Calculated properties

transition-state theory on HSE06-D3(BJ)//r2SCAN+rVV10 with a CCSD(T) cluster correction gives the reaction O-H* + O-SnI3* → (O)2SnI2* + HI (later ligand exchange; following O-H* + SnI4 → O-SnI3* + HI; the grafted Sn is bonded to one O of the surface) on amorphous SiO2 with 4.1 OH per nm² (1.45 nm² cell) (remark: r2SCAN+rVV10 missed its lab check on barriers; one patch of a glass that a learned potential made) a log₁₀ k at 100 °C (barrier crossing, k in s⁻¹) of -7.8, a log₁₀ k at 200 °C (barrier crossing, k in s⁻¹) of -3.5, a log₁₀ k at 300 °C (barrier crossing, k in s⁻¹) of -0.7 and a log₁₀ k at 400 °C (barrier crossing, k in s⁻¹) of 1.3.
r2SCAN+rVV10 gives the reaction H2S → SH* + H* (dissociative adsorption) on clean monoclinic HfO₂ (1̄11) surface (1.31 nm² supercell) (remark: not checked against measurements) an adsorption energy E_ads of the reactant (negative = exothermic) of -0.93 eV, an E(product) − E(separated reactants) of -1.35 eV and a ΔE from the isolated reactants to the product at the lowest-energy site found of -1.88 eV.
r2SCAN gives vacancy-assisted ruthenium migration in trigonal Al3 Ni2 (P3̄m1, trigonal) (Al-substitutional, in a pair with V_Al, rich limits at Δμi = 0 or zero vacancy formation energy, whichever is reached first, without other compounds) (remark: this method missed its lab check; diffusion in real samples may be far faster) a Ni-rich activation energy for diffusion via equilibrium vacancies of 3.14 eV and an Al-rich activation energy for diffusion via equilibrium vacancies of 4.21 eV.
RPBE on r2SCAN+rVV10 geometries gives one V atom on free-standing graphene with a six-atom hole (one ring) whose 6 rim atoms each carry one F (remark: not checked against measurements; leaving the opening costs more; a lower state that displaces an atom of the sheet isn't counted; this method shows no barrier at that structure) a trans-sheet penetration energy barrier measured from the deepest adsorption or binding site of -0.14 eV.
B3LYP-D4/C-PCM predicts that the second intermediate in the aqueous cleavage of the Si-N bond of SiF3-N(SiH3)2 (a cluster model of silicon nitride) by F⁻ (2 further explicit waters, etchant at 1 mol/L, associative path; at this point: adduct) has a silicon–nitrogen separation along the bond to the leaving group of 1.816 Å, a d(Si–O) of the new bond of 1.978 Å and an angle between the newly bound group and the leaving group at the reaction center of 88 °.
r2SCAN predicts that vacancy-assisted diffusion of substitutional zinc on silver sites in 3C-elemental silver (path: the lowest for long-range travel) (remark: a rival form or path lies close; the same calculation in PBEsol missed its lab check) has a lowest eigenvalue of the saddle-point elastic dipole tensor relative to the orientation-averaged ground state (positive for lattice expansion) of -0.2 eV, an intermediate principal component of the activation elastic dipole, saddle point minus orientation-averaged ground state (positive if it expands the crystal) of 0.3 eV and a maximum eigenvalue of the elastic dipole difference P_saddle − ⟨Pgs⟩, with ⟨ ⟩ the average over orientations (positive = expansive) of 4.5 eV.
PBEsol on HSE06 geometries predicts that the Ca_{Al}–Si_{Al} complex in α-aluminium oxide (charge +2, spin 1, about C1 symmetry, nucleus: O with 4 Al at 1.88 to 2.15 Å and 1 O at 2.13 Å, 7.14 Å from the atom with the most spin) has a ¹⁷O A_iso of -17.3 MHz, an axial component of the ¹⁷O hyperfine tensor, (A∥ − A_iso)/2 of -31.7 MHz, a ¹⁷O quadrupole coupling constant of -6.16 MHz and a spin density integrated over the atom's Voronoi cell of 0.396 electrons.
harmonic transition-state theory on RPBE//rev-vdW-DF2 predicts that the reaction Sc(N(CH3)2)3* → Sc(N(CH3)2)2* + N(CH3)2* on Sc/Si-terminated ScSi(010) (axes c < a < b) has a log10(kf/s⁻¹) at 200 °C of 4.6, a log10(kf/s⁻¹) at 300 °C of 6.1, a log10(kf/s⁻¹) at 400 °C of 7.1, a log₁₀(k_−1/s⁻¹), reverse step, per site with θ = 1 for each reacting adsorbate, T = 300 °C of 10.9 and a log10 of the fraction of gas-phase collisions with the surface that lead to reaction at 300 °C of 0.0.